First-principles data

| compound | system | method | remark | formation energy at the most stable site in charge state +2 [eV] | formation energy at the most stable site in charge state 0 [eV] |
|---|---|---|---|---|---|
| an O vacancy in amorphous InGaZnO4 | 168-atom sample no. 2, Fermi level at the conduction band minimum, against ½O2 | HSE06 (relaxed in HSE06) | a learned potential made the glass; not checked against measurements | 2.31 | 2.70 |